According to RPBE + transition-state theory with r2SCAN vibrations, YSi (Cmcm) (0.2 at.% excess Si) (remark: the same calculation in r2SCAN missed its lab check on diffusion in compounds; a lower path may exist) has an E<sub>a</sub> of the net-transport (non-tracer) diffusivity of Y along b at 300 °C of 2.01 eV, a log₁₀ of the b-axis Y diffusivity for net mass transport (not the tracer diffusivity) in cm²/s at 100 °C of -32.0, a log₁₀ of the b-axis Y diffusivity for net mass transport (not the tracer diffusivity) in cm²/s at 300 °C of -22.5 and a log₁₀ of the b-axis Y diffusivity for net mass transport (not the tracer diffusivity) in cm²/s at 400 °C of -19.9. According to r2SCAN + transition-state theory with r2SCAN vibrations, Al<sub>3</sub>Y (P6<sub>3</sub>/mmc, No. 194) (0.2 at% Y above stoichiometry) (remark: this method missed its lab check on diffusion in compounds; a lower path may exist) has an E<sub>a</sub>(Y, ⊥ c, 300 °C) for net transport, non-tracer of 2.55 eV, a log10 of the mass-transport (not tracer) diffusion coefficient of Y in cm²/s at 100 °C in the basal plane of -37.2, a log10 of the mass-transport (not tracer) diffusion coefficient of Y in cm²/s at 300 °C in the basal plane of -25.2, a log10 of the mass-transport (not tracer) diffusion coefficient of Y in cm²/s at 400 °C in the basal plane of -21.9, a pre-exponential factor of the net-transport (non-tracer) diffusion coefficient of Y in the basal plane of 0.002 cm²/s and an activation volume for net-transport (non-tracer) diffusion of Y in the basal plane of 0.49 atomic volumes. According to r2SCAN + transition-state theory with r2SCAN vibrations, Al<sub>2</sub>Y (Fd-3m, No. 227) (0.2 at% Y above stoichiometry) (remark: this method missed its lab check on diffusion in compounds; a lower path may exist) has a -d ln D/d(1/k<sub>BT</sub>) at 300 °C, D being the net-transport (not tracer) diffusivity of Y of 2.04 eV, a base-10 logarithm of the net-transport diffusion coefficient of yttrium, as distinct from its tracer value, in cm²/s at 100 °C of -32.4, a base-10 logarithm of the net-transport diffusion coefficient of yttrium, as distinct from its tracer value, in cm²/s at 300 °C of -22.7, a base-10 logarithm of the net-transport diffusion coefficient of yttrium, as distinct from its tracer value, in cm²/s at 400 °C of -20.1, a D<sub>0</sub> of Y for net transport (not tracer diffusion) of 2e-05 cm²/s and a diffusion activation volume of Y, net mass transport rather than tracer of 0.72 atomic volumes.